Computed values

r2SCAN+rVV10 predicts that anti-K2NiF4-type Ba4Sb2O has a calculated band gap of 0.91 eV.
r2SCAN gives tetragonal F1 La1 Mn1 Si1 (space group P4/nmm) a largest atomic moment of 3.62 μB, a magnetisation of 0.00 T, a size of the spin polarisation at Fermi level of 0.0 % and a lead of parallel spins over the best other order of -268 meV per magnetic atom.